| compound | space group | system | theory | remark | result |
|---|---|---|---|---|---|
| C18H4Cl4N4S4 | No. 2 | external pressure of 2 GPa | r2SCAN+SOC | - | mh* (harmonic average over directions) 1.027 m₀ |
| PbHgSSe | No. 156 | - | PBEsol | - | mh* (harmonic average over directions) 0.514 m₀ |
| Ba3In2O6 | No. 139 | - | r2SCAN | - | mh* (harmonic average over directions) 0.922 m₀ |
| Au2CdSiS3Se | No. 8 | - | mBJ | - | mh* (harmonic average over directions) 0.536 m₀; median photon energy of the optical transitions 5.733 eV |
| YLiO2 | P63/mmc | - | PBEsol | - | mh* (harmonic average over directions) 1.325 m₀ |
| RbLiCuAs | No. 11 | biaxial ε∥ = +1%, (001) plane | GLLB-SC | - | mh* (harmonic average over directions) 1.442 m₀ |
| HgZn4SeTe4 | Cm | at 4.5 GPa | PBEsol | - | mh* (harmonic average over directions) 0.361 m₀ |
| Ca4GaTaO8 | No. 65 | - | MS0 | doubtful | mh* (harmonic average over directions) 1.538 m₀ |
| LiCuIn2Se4 | No. 121 | - | r2SCAN | - | mh* (harmonic average over directions) 0.433 m₀ |
| RbKNaSb | P-3m1 | - | LDA | - | mh* (harmonic average over directions) 0.666 m₀ |
| BeCdSe2 | No. 122 | - | r2SCAN | - | mh* (harmonic average over directions) 0.414 m₀; G_VRH 29.63 GPa; modulus of elasticity (Hill average) 77.08 GPa; elastic stiffness coefficient c11 97.15 GPa; elastic stiffness coefficient c12 52.47 GPa |
| CsRb3P2Br10 | Pmm2 | at 1 GPa | r2SCAN+D3(BJ) | - | mh* (harmonic average over directions) 1.498 m₀ |
| Sr2HfTiO6 | No. 87 | [001]–[110] shear strain: +1.5% | PBEsol | doubtful | mh* (harmonic average over directions) 1.883 m₀ |
| C2Cl4N3P | Cmcm | at 1.5 GPa | r2SCAN+rVV10 | - | mh* (harmonic average over directions) 1.539 m₀ |
| Bi2GeO5 | No. 36 | biaxial ε∥ = +1%, (100) plane | PBEsol | - | mh* (harmonic average over directions) 1.469 m₀; E_strained − E_unstrained 0.752 meV per atom; average in-plane stress (tensile positive) 1.088 GPa |
| NbSeBr2 | No. 5 | - | HSE06+D3 | doubtful | mh* (harmonic average over directions) 0.947 m₀ |
| GaAl4SbAs4 | No. 44 | - | r2SCAN+D3(BJ) | - | mh* (harmonic average over directions) 0.307 m₀ |
| ScInO3 | No. 10 | - | HSE06 | doubtful | mh* (harmonic average over directions) 2.600 m₀ |
| Ag2C2N2SeS | No. 6 | - | PBEsol | - | mh* (harmonic average over directions) 0.597 m₀ |
| MoO3-II | - | - | rev-vdW-DF2 | doubtful | mh* (harmonic average over directions) 1.744 m₀ |
| C4H10Cl2N10Zn | No. 15 | biaxial ε∥ = +2.4%, (001) plane | r2SCAN+D3(BJ) | doubtful | mh* (harmonic average over directions) 9.122 m₀ |
| Sr2AsBr | No. 166 | - | GLLB-SC | - | mh* (harmonic average over directions) 0.825 m₀ |
| Al3AsS3 | No. 8 | - | r2SCAN | doubtful | mh* (harmonic average over directions) 0.658 m₀ |
| KNbO3 | Amm2 | at 7.5 GPa | r2SCAN | doubtful | mh* (harmonic average over directions) 1.442 m₀ |
| Li2BaPH | No. 63 | - | r2SCAN+rVV10 | - | mh* (harmonic average over directions) 0.432 m₀ |
| ordered Ga0.5Al0.5Se | No. 187 | biaxial ε∥ = -2%, (0001) plane | r2SCAN+D3(BJ) | - | mh* (harmonic average over directions) 0.429 m₀; median photon energy of the optical transitions 5.521 eV; E_strained − E_unstrained 8.346 meV per atom; average in-plane stress (tensile positive) -2.705 GPa |
| Ir2Sn2SeS | No. 7 | biaxial ε∥ = -1.2%, (010) plane | PBEsol | - | mh* (harmonic average over directions) 0.344 m₀; E_strained − E_unstrained 4.922 meV per atom; average in-plane stress (tensile positive) -3.462 GPa |
| K2PdHg2Cl8 | C2/m | +3% biaxial strain in the (100) plane, other dimensions held | r2SCAN | doubtful | mh* (harmonic average over directions) 5.170 m₀ |
| Cs2TlAlCl6 | No. 225 | (111) plane strained biaxially by +1.5%, remaining dimensions unchanged | r2SCAN | - | mh* (harmonic average over directions) 1.500 m₀; E_strained − E_unstrained 1.510 meV per atom; average in-plane stress (tensile positive) 0.684 GPa |
| LaYAl2O6 | No. 44 | external pressure of 6 GPa | LAK | doubtful | mh* (harmonic average over directions) 1.667 m₀ |
| Na8Ba2Bi3Sb | No. 6 | - | r2SCAN | - | mh* (harmonic average over directions) 0.249 m₀ |
| Ge2Bi2Te5 | P1 | P1 order with 61% unlike pairs | r2SCAN | doubtful | mh* (harmonic average over directions) 0.209 m₀ |